DFT results

1. Co2Fe (space group I4/mmm): r2SCAN wavelength (dip in reflectance) 520 nm, reflectance (dip in reflectance) 46 %
2. In2ZnCa4 (space group R-3m): r2SCAN mean Bader charge (Ca) 1.30 e, mean Bader charge (Zn) -0.96 e, mean Bader charge (In) -2.11 e
3. K2Ni(H2P2O7)2·2H2O (space group P-1): r2SCAN+U shifted to the HSE06 gap refractive index at 589 nm (at 44° from a) 1.52, refractive index at 589 nm (at 50° from b) 1.53, refractive index at 589 nm (at 26° from c) 1.57
4. Zr6MnCl15 (space group Im-3m): r2SCAN+rVV10 formation energy -1.96 eV per atom
5. Y16Mg3Ni4Al (space group R3m): r2SCAN magnetic moment 0.06 μB per atom
6. BiLaS3 (space group P21/m): r2SCAN+rVV10 distance to the next valence band 0.48 eV
7. CsCoSe2O8 (space group P-1): r2SCAN+U energy above hull 9 meV/atom, density 4.03 g/cm³
8. Ga8Au2Pd3 (space group Cmmm): r2SCAN reflectance (450 nm) 66 %, reflectance (550 nm) 64 %, reflectance (633 nm) 64 %, reflectance (650 nm) 65 %